Simulation summary

Zr2PtNi (space group P21/m) was studied in r²SCAN, where its density of states within about 0.2 eV of the Fermi level equals 0.509 states/eV per atom. Within GGA-PBEsol, trigonal ordered Zr0.75Ti0.25As (space group P3m1) is found to have a density of states within about 0.2 eV of the Fermi level of 0.335 states/eV per atom. Within HSE, orthorhombic Ta3Nb2W3 (space group Immm) is found to have a density of states within about 0.2 eV of the Fermi level of 0.703 states/eV per atom. Within GGA-PBEsol, CdSn2Se2Te (space group I4/mmm) is found to have a density of states within about 0.2 eV of the Fermi level of 0.227 states/eV per atom.